Calculated properties

With r²SCAN, we obtain for FeCuAl2 [No. 123] a plasma frequency of 4.94 eV, a rms Fermi velocity of 6.62 ×10⁵ m/s, a resistivity times mean free path of 13.9 ×10⁻¹⁶ Ω m², a lowest plasma frequency of 2.88 eV, a highest plasma frequency of 5.70 eV and a resistivity times mean free path along best axis of 10.6 ×10⁻¹⁶ Ω m². Calculations on La2PdPt4Sn3 [P-4m2] with r²SCAN yield a plasma frequency of 4.21 eV, a rms Fermi velocity of 5.00 ×10⁵ m/s, a resistivity times mean free path of 14.9 ×10⁻¹⁶ Ω m², a lowest plasma frequency of 2.55 eV, a highest plasma frequency of 4.83 eV and a resistivity times mean free path along best axis of 11.2 ×10⁻¹⁶ Ω m². Calculations on TiPt4In [No. 63] with r²SCAN yield a plasma frequency of 3.22 eV, a rms Fermi velocity of 3.78 ×10⁵ m/s, a resistivity times mean free path of 20.3 ×10⁻¹⁶ Ω m², a lowest plasma frequency of 2.66 eV, a highest plasma frequency of 3.54 eV and a resistivity times mean free path along best axis of 16.8 ×10⁻¹⁶ Ω m². Calculations on Ti5Pt6Cu [No. 71] with r²SCAN yield a plasma frequency of 2.63 eV, a rms Fermi velocity of 2.63 ×10⁵ m/s, a resistivity times mean free path of 23.5 ×10⁻¹⁶ Ω m², a lowest plasma frequency of 2.20 eV, a highest plasma frequency of 3.05 eV and a resistivity times mean free path along best axis of 16.8 ×10⁻¹⁶ Ω m². Calculations on NbRh [Pmma] with r²SCAN yield a plasma frequency of 5.43 eV, a rms Fermi velocity of 4.66 ×10⁵ m/s, a resistivity times mean free path of 8.26 ×10⁻¹⁶ Ω m², a lowest plasma frequency of 4.32 eV, a highest plasma frequency of 5.96 eV and a resistivity times mean free path along best axis of 6.70 ×10⁻¹⁶ Ω m². Calculations on MoMnRhGe [No. 216] with r²SCAN yield a plasma frequency of 2.61 eV, a rms Fermi velocity of 2.85 ×10⁵ m/s, a resistivity times mean free path of 24.6 ×10⁻¹⁶ Ω m² and a spin polarisation of current of 30 %. With r2SCAN+rVV10, we obtain for La6P2Te3Se [C2/m] a plasma frequency of 2.60 eV, a rms Fermi velocity of 4.36 ×10⁵ m/s, a resistivity times mean free path of 33.7 ×10⁻¹⁶ Ω m², a lowest plasma frequency of 2.11 eV, a highest plasma frequency of 2.92 eV and a resistivity times mean free path along best axis of 27.7 ×10⁻¹⁶ Ω m². With r²SCAN, we obtain for SrCa2Pd7B2 [No. 166] a plasma frequency of 2.92 eV, a rms Fermi velocity of 4.97 ×10⁵ m/s, a resistivity times mean free path of 30.8 ×10⁻¹⁶ Ω m², a lowest plasma frequency of 2.45 eV, a highest plasma frequency of 3.69 eV and a resistivity times mean free path along best axis of 20.8 ×10⁻¹⁶ Ω m². Calculations on SrMgPt2Ga [No. 119] with r²SCAN yield a plasma frequency of 5.20 eV, a rms Fermi velocity of 7.30 ×10⁵ m/s, a resistivity times mean free path of 14.1 ×10⁻¹⁶ Ω m², a lowest plasma frequency of 5.13 eV, a highest plasma frequency of 5.34 eV and a resistivity times mean free path along best axis of 13.6 ×10⁻¹⁶ Ω m². With r²SCAN, we obtain for BiIrO4 [No. 14] a plasma frequency of 1.12 eV, a rms Fermi velocity of 1.19 ×10⁵ m/s, a resistivity times mean free path of 53.3 ×10⁻¹⁶ Ω m², a lowest plasma frequency of 0.90 eV, a highest plasma frequency of 1.42 eV and a resistivity times mean free path along best axis of 35.6 ×10⁻¹⁶ Ω m². With r²SCAN, we obtain for Ti3PtC2 [No. 194] a plasma frequency of 3.93 eV, a rms Fermi velocity of 3.54 ×10⁵ m/s, a resistivity times mean free path of 12.1 ×10⁻¹⁶ Ω m², a lowest plasma frequency of 3.35 eV, a highest plasma frequency of 4.19 eV and a resistivity times mean free path along best axis of 10.8 ×10⁻¹⁶ Ω m². With r²SCAN, we obtain for Sc2AgGa2 [No. 12] a plasma frequency of 2.87 eV, a rms Fermi velocity of 3.50 ×10⁵ m/s, a resistivity times mean free path of 22.7 ×10⁻¹⁶ Ω m², a lowest plasma frequency of 2.14 eV, a highest plasma frequency of 3.24 eV and a resistivity times mean free path along best axis of 18.3 ×10⁻¹⁶ Ω m².